Calculated properties

With PBEsol on HSE06 geometries, we obtain for Ga<sub>Zr</sub> in monoclinic zirconium(IV) oxide (P2<sub>1</sub>/c) (charge state 0, total spin 1/2, approximate point group C1) (remark: a lower, rearranged state exists) a net spin on all the Ga atoms of -0.01 electrons, a net spin on all the O atoms of 1.04 electrons and a net spin on all the Zr atoms of -0.04 electrons.